An Ag-on-Ni substitution (11-fold site) in monoclinic Ni5Si2 (space group P2/m) (substituted fraction x = 1/20) was studied in MACE-MPA-0 (machine-learned potential), where its substitution energy E_sub equals 1.4 eV. a monoclinic Ta2Se3(010) slab (space group P2_1/m) (slab thickness = 10.1 Å) was studied in PBEsol (remark: doubtful: this method may have relaxed the cell to another structure than the given one), where its mean density of states in a window of roughly ±0.2 eV centred on EF equals 0.328 states/eV per atom. Within LDA, a 2D slab of tetragonal PbIn2F4 (space group I4/mmm) (thickness of 2 layers) is found to have a cleaving energy of 0.5 J m-2. Within PBEsol, a neutral missing Nb atom (site 1 of 2) in tetragonal Nb3Sr4O10 (space group I4/mmm) (34-site supercell, all Δμ = 0 relative to the elemental phases) is found to have a ΔEf of 2.8 eV. monoclinic RbCsO2Cl (space group Cm) was studied in LDA, where its mean density of states in a window of roughly ±0.2 eV centred on EF equals 1.838 states/eV per atom. Within r²SCAN, orthorhombic TiB (space group Cmcm) is found to have a lattice parameter a of 3.278 angstrom, a cell length b of 8.472 angstrom, a c of 3.048 angstrom, a ρ of 4.604 g cm⁻³, an average nearest-neighbor distance of 2.085 angstrom and a minimum interatomic distance of 1.817 angstrom. In experiments on TiB (Pnma), the density is 4.52 g/cm³. Within HSE06, a tetragonal Np(100) slab (space group P4/nmm) (slab thickness = 9.1 Å) (remark: doubtful: it includes the strain energy of another functional's geometry) is found to have an E_surf of 1.6 J m-2. monoclinic Cd3SSeTe (space group Cc) was studied in r²SCAN, where its directional harmonic mean hole mass ⟨1/mh*⟩⁻¹ equals 0.312 m_0. trigonal TaHfS2Te2 (space group P3m1) was studied in r²SCAN+D3(BJ)-ATM, where its mean density of states in a window of roughly ±0.4 eV centred on EF equals 0.429 states/eV per atom. A neutral Zn self-interstitial in orthorhombic GaZnBa (space group Pnma) (24-site supercell, all Δμ = 0 relative to the elemental phases) was studied in r²SCAN, where its ΔEf equals 0.8 eV. Within PBEsol+D3(BJ), a trigonal Mg5CaAs4(11-20) slab (space group P-3m1) (slab thickness = 8.6 Å) is found to have an EA of 3.6 eV. Within rev-vdW-DF2, an Al-on-Ge substitution in tetragonal ZnPdYGe2 (space group I-4m2) (substituted fraction x = 1/10) (remark: doubtful: it includes the strain energy of another functional's geometry) is found to have a substitution energy E_sub of -0.4 eV.